Task: estimate the EAM (force field) result for rhombohedral TaWMo$_{4}$Al$_{2}$(11$\bar{2}$0) surface (R$\bar{3}$m, #166) (slab thickness = 8.9 Å).
Answer: surface formation energy 1.68 J/m²

Task: estimate the DFT-LDA result for monoclinic RhIr$_{2}$Te$_{6}$(110) surface (C2/m, #12) (slab thickness = 7.9 Å).
Answer: surface formation energy 1.34 J/m²

Task: estimate the r2SCAN meta-GGA result for tetragonal IrAu$_{8}$(110) surface (I4/mmm, #139) (slab thickness = 18.2 Å).
Answer: surface formation energy 1.09 J/m²

Q: What does HSE06 hybrid DFT give for tetragonal iron hemiboride(100) surface (I4/mcm, #140) (slab thickness = 10.0 Å) (remark: doubtful: it includes the strain energy of another functional's geometry)?
A: The surface formation energy is 3.11 J/m².

Task: estimate the DFT (PBEsol) result for cubic RhIn$_{2}$(311) surface (Fm$\bar{3}$m, #225) (slab thickness = 11.4 Å).
Answer: surface formation energy 1.32 J/m²

Q: What does HSE06 hybrid DFT give for the (110) surface of Zr4Al (I4/m) (14.9 Å film) (remark: doubtful: it includes the strain energy of another functional's geometry)?
A: The surface formation energy is 2.10 J/m².

Q: What does DFT (PBEsol) give for the (11-20) surface of Y2PTe (P63/mmc) (6.1 Å film)?
A: The surface formation energy is 1.28 J/m².

Q: What does r2SCAN+rVV10 give for rhombohedral BaNiCu$_{2}$(11$\bar{2}$0) surface (R$\bar{3}$m, #166) (slab thickness = 8.3 Å)?
A: The surface formation energy is 1.13 J/m².

Q: What does SG4 give for orthorhombic Ba$_{2}$MgAsSb(100) surface (Cmc2$_{1}$, #36) (slab thickness = 7.1 Å) (remark: doubtful: it includes the strain energy of another functional's geometry)?
A: The surface formation energy is 0.77 J/m².

Q: What does EAM (force field) give for orthorhombic Fe$_{3}$Ni$_{4}$(001) surface (Immm, #71) (slab thickness = 8.7 Å)?
A: The surface formation energy is 1.75 J/m².

Q: What does HISS give for cubic YPo(001) surface (Fm$\bar{3}$m, #225) (slab thickness = 12.5 Å) (remark: doubtful: it includes the strain energy of another functional's geometry)?
A: The surface formation energy is 0.08 J/m².

Task: estimate the DFT (PBEsol) result for rhombohedral KTbS$_{2}$(11$\bar{2}$0) surface (R$\bar{3}$m, #166) (slab thickness = 4.0 Å) (remark: doubtful: the run may have ended in a false, metastable or unconverged electronic or spin state).
Answer: surface formation energy 0.61 J/m²